r2SCAN+rVV10 gives PtRh2Ru (I-4m2, tetragonal) (+0.5% uniaxial strain parallel to [001]) a density of states within about 0.2 eV of the Fermi level of 1.157 states/eV per atom, a mean Fermi velocity of 4.641 10⁵ m/s, an energy relative to the unstrained cell of 0.324 meV/atom and a uniaxial stress, positive in tension of 1.659 GPa.
r2SCAN+SOC gives NbRh3 (Pm-3m) (-2% biaxial strain in the (111) plane) a density of states within about 0.2 eV of the Fermi level of 0.506 states/eV per atom, a mean Fermi velocity of 5.632 10⁵ m/s, an energy relative to the unstrained cell of 23.08 meV/atom and a mean in-plane stress, positive in tension of -13.40 GPa.
GGA-PBEsol predicts that Zn2AlSrSi2 (P-3m1, trigonal) has a density of states within about 0.2 eV of the Fermi level of 0.294 states/eV per atom, a Drude plasma energy (mean over directions) of 6.346 eV, a Drude plasma energy (in the basal plane) of 7.321 eV, a Drude plasma energy (along c) of 3.688 eV, a resistivity times mean free path, ρλ (mean over directions) of 12.97 10⁻¹⁶ Ω m² and a resistivity times mean free path, ρλ (in the basal plane) of 10.22 10⁻¹⁶ Ω m².
HSE12 gives CaPdGa2Ge (I4mm) a density of states within about 0.2 eV of the Fermi level of 0.218 states/eV per atom.
r²SCAN predicts that CuRhMo2 (Pmmm, orthorhombic) has a density of states within about 0.2 eV of the Fermi level of 0.627 states/eV per atom, a mean Fermi velocity of 4.787 10⁵ m/s, a Drude plasma energy (mean over directions) of 6.355 eV and a resistivity times mean free path, ρλ (mean over directions) of 7.768 10⁻¹⁶ Ω m².
rVV10 gives ZrMo2S3Te3 (P3m1, trigonal) a density of states within about 0.2 eV of the Fermi level of 0.471 states/eV per atom, a shear modulus (Hill average) of 22.85 GPa, a Young's modulus (Hill average) of 57.74 GPa, an elastic constant C11 of 105.3 GPa, an elastic constant C12 of 21.60 GPa and an elastic constant C13 of 22.48 GPa.
r²SCAN gives Co4MoTa (F-43m, cubic) (remark: doubtful: a missing or small moment may come from starting with too little spin, or none) a density of states within about 0.2 eV of the Fermi level of 1.634 states/eV per atom, a Drude plasma energy (mean over directions) of 3.255 eV and a resistivity times mean free path, ρλ (mean over directions) of 9.081 10⁻¹⁶ Ω m².
HSE06 gives Ag2LaGeSi (I4mm, tetragonal) (-1.2% equibiaxial strain in (001)) a density of states within about 0.2 eV of the Fermi level of 0.186 states/eV per atom, an energy relative to the unstrained cell of 3.026 meV/atom and a mean in-plane stress, positive in tension of -2.065 GPa.
GGA-PBEsol gives ZnPtBa (P-6m2, hexagonal) a density of states within about 0.2 eV of the Fermi level of 0.370 states/eV per atom, a mean Fermi velocity of 5.329 10⁵ m/s, a shear modulus (Hill average) of 20.21 GPa, a Young's modulus (Hill average) of 54.52 GPa, an elastic constant C11 of 102.8 GPa and an elastic constant C12 of 72.22 GPa.
HSE06 gives GaZn2LiSr (Imm2, orthorhombic) a density of states within about 0.2 eV of the Fermi level of 0.458 states/eV per atom.
HSE06 gives L12 Ir3Ti (Pm-3m, cubic) (+1% equibiaxial strain in (111)) a density of states within about 0.2 eV of the Fermi level of 0.497 states/eV per atom, a mean Fermi velocity of 5.641 10⁵ m/s, an energy relative to the unstrained cell of 6.738 meV/atom and a mean in-plane stress, positive in tension of 7.447 GPa.
r²SCAN predicts that AlHf4SiC2 (P-6m2, hexagonal) (cell parameters taken from Ti4AlSiC2) has a density of states within about 0.2 eV of the Fermi level of 0.305 states/eV per atom.